1. α-Al2O3 [R-3c], F on O's site, charge 0, spin 1/2, about C2 symmetry: r2SCAN on HSE06 geometries (remark: this charge is never the stable one) combined contribution of all aluminum atoms to the net spin magnetisation 0.50 electrons, combined contribution of all fluorine atoms to the net spin magnetisation 0.16 electrons, combined contribution of all oxygen atoms to the net spin magnetisation 0.34 electrons